Simulation summary

Formula	System	Theory	Calculated smallest direct gap [eV]
4H-germanium	(0001)-oriented surface, H-terminated 20.0 Å slab	DFT-LDA	0.269